DFT results

When atomic F adsorbed on bare diamond(100), with symmetric dimers (2×1) (surface concentration 0.99E14 cm-2) is calculated with rev-vdW-DF2//r2SCAN+rVV10 (remark: the same calculation in r2SCAN+rVV10 missed its lab check), the binding energy to the surface (negative if bound) is -4.48 eV and the adsorption energy with respect to 1/2 F2(g) is -3.30 eV.